Calculated properties

rhombohedral ScAlN₂ (R3m) by r²SCAN → enthalpy of formation -1.64 eV/atom
orthorhombic NbVN₂ (Pmma) by rev-vdW-DF2 (remark: doubtful: it includes the strain energy of another functional's geometry) → enthalpy of formation -1.32 eV/atom